Calculated properties

* YScIn2N4 in P2/m: GGA-PBEsol softest optical mode frequency at q = 0 (negative if unstable) 105.6 cm^-1, mean clamped-ion dielectric constant 9.049, directionally averaged long-wavelength refractive index 3.008
* Ti2VSi2Ge in Cmmm: PET-MAD-S 1.6 (machine-learned potential) softest optical mode frequency at q = 0 (negative if unstable) 32.34 cm^-1
* In4GaP5 in I-4, -1.5% [100] uniaxial strain: HSE softest optical mode frequency at q = 0 (negative if unstable) 81.69 cm^-1
* SiCl4 in I-42m, on the lattice of SiBr4: r2SCAN+D3(BJ) softest optical mode frequency at q = 0 (negative if unstable) 31.42 cm^-1
* Ta4ZnAlN2 in P-6m2: PET-OMat-S (machine-learned potential) softest optical mode frequency at q = 0 (negative if unstable) 54.89 cm^-1
* Zn5S4Te in P3m1, -3% [1-100] uniaxial strain: Stillinger-Weber (force field) softest optical mode frequency at q = 0 (negative if unstable) 23.04 cm^-1
* AlAs, +0.75% (110) biaxial strain: r²SCAN softest optical mode frequency at q = 0 (negative if unstable) 351.1 cm^-1, directionally averaged lattice thermal conductivity κL at 300 K 98.91 W/mK, Tr(κL)/3 at 300 K with zero isotopic mass variance 98.91 W/mK [expt.: unstrained AlAs (F-43m): thermal conductivity = 84 W/(m K) (bulk, approximate value)]
* HfTiN2O in I4mm, +1.6% (110) biaxial strain: BLYP+U softest optical mode frequency at q = 0 (negative if unstable) 164.1 cm^-1, mean clamped-ion dielectric constant 6.486, directionally averaged long-wavelength refractive index 2.547
* L12 PdCu3 in Pm-3m, at 4.5 GPa: HSE softest optical mode frequency at q = 0 (negative if unstable) 151.1 cm^-1
* Pb4MgS3Se2 in I4mm: r²SCAN softest optical mode frequency at q = 0 (negative if unstable) -59.76 cm^-1
* MgHgZn2Se4 in P-4m2, -1.5% (001) biaxial strain: HSE softest optical mode frequency at q = 0 (negative if unstable) 30.56 cm^-1
* PdPtNi2GeSi in P4mm: HSE softest optical mode frequency at q = 0 (negative if unstable) 98.21 cm^-1
* Pt2ZrS3Se3 in P3m1, at 2 GPa: r2SCAN+D3(BJ) softest optical mode frequency at q = 0 (negative if unstable) 33.26 cm^-1
* Y2Sc3In2N7 in R3m, -4.5% (0001) biaxial strain: r²SCAN softest optical mode frequency at q = 0 (negative if unstable) 67.81 cm^-1
* Co4PtAl5 in P4/mmm: MACE-MPA-0 (machine-learned potential) softest optical mode frequency at q = 0 (negative if unstable) 67.13 cm^-1
* Cs4AuHCl2 in P2/m, +0.5% [010] uniaxial strain: r²SCAN softest optical mode frequency at q = 0 (negative if unstable) 23.01 cm^-1
* GaAl3P3Sb in Cm, at 2 GPa: GGA-PBEsol softest optical mode frequency at q = 0 (negative if unstable) 49.84 cm^-1
* SrMgAg5 in I-4m2: PET-OMAD-S (machine-learned potential) softest optical mode frequency at q = 0 (negative if unstable) 62.63 cm^-1
* TiGaSi in Cmcm, +1.6% uniaxial strain along [010], other dimensions held: GGA-PBEsol softest optical mode frequency at q = 0 (negative if unstable) 103.9 cm^-1
* chalcopyrite CuInTe2: PET-OMAD-S (machine-learned potential) softest optical mode frequency at q = 0 (negative if unstable) 46.08 cm^-1
* MoIr in P4/mmm: GGA-PBEsol softest optical mode frequency at q = 0 (negative if unstable) 142.1 cm^-1, ρph(300 K) in the ab plane 6.730 uOhm cm, phonon-induced electrical resistivity in the c direction at 300 K 7.113 uOhm cm, total EPC strength λ 0.353, conduction-electron mean free path at 300 K 12.52 nm
* NbSi3CGe3 in Amm2: GGA-PBEsol softest optical mode frequency at q = 0 (negative if unstable) -61.45 cm^-1
* Ta5Ni2 in I4/mmm: r²SCAN softest optical mode frequency at q = 0 (negative if unstable) 62.83 cm^-1
* AgIn2AsS2 in I-4m2, at 1 GPa: SevenNet-0 (machine-learned potential) softest optical mode frequency at q = 0 (negative if unstable) 33.20 cm^-1